First-principles data

monoclinic CdHg3Se2Te2 (space group #6), -2.4% biaxial strain in the (001) plane by DFT (PBEsol) → lattice parameter a 7.553 Å, unit-cell parameter b 4.369 Å, unit cell dimension c 7.868 Å, ρ 7.608 g cm⁻³, mean nearest-neighbour (NN) spacing 2.673 Å, shortest Te–X distance (X in the first shell) 2.759 Å
monoclinic Pd2GeSi (space group #11), +0.75% uniaxial strain along [010] by DFT (PBE) → lattice parameter a 5.721 Å, unit-cell parameter b 3.530 Å, unit cell dimension c 6.281 Å, ρ 8.210 g cm⁻³, mean nearest-neighbour (NN) spacing 2.477 Å, shortest Pd–X distance (X in the first shell) 2.444 Å